formula; symmetry; system; method; remark; result
RuVCoGa; F-43m; -; MACE-MPA-0 (machine-learned potential); -; volume 12.8 Å³ per atom
NaRuFeP2; F222; F222 ordering; PET-OMat-S (machine-learned potential); -; volume 14.8 Å³ per atom
Pt2AuAl; P4/mmm; -; DFT-PBEsol; -; bulk modulus 212 GPa
ScPtCuSn; F-43m; on the lattice of ScPtCuGa; HSE12s; -; "density of states within about 0.2 eV of the Fermi level 0.192 states/eV per atom; mean Fermi velocity 5.575 10⁵ m/s"
Zr5O8; R-3m; -; MACE-MPA-0 (machine-learned potential); doubtful: it relaxed to a cell whose proportions differ from the given one's by over 8%; bulk modulus 115 GPa
CoCu3Al4; Cmmm; -; DFT-r2SCAN; -; "density 5.970 g/cm³; mean distance to the nearest neighbour 2.495 Å; lattice constant a 5.944 Å; lattice constant b 11.67 Å; lattice constant c 2.866 Å; mean distance from the Co site to its 8 nearest neighbours 2.464 Å"
KHCl2; R-3m; -; DFT-HSE06; -; theoretical band gap 6.76 eV
Nb2Ni2Zn3; C2/m; under uniaxial strain of -1% in the [010] direction; DFT-r2SCAN; -; "density of states within about 0.2 eV of the Fermi level 0.632 states/eV per atom; energy relative to the unstrained cell 0.606 meV/atom; uniaxial stress, positive in tension -1.161 GPa"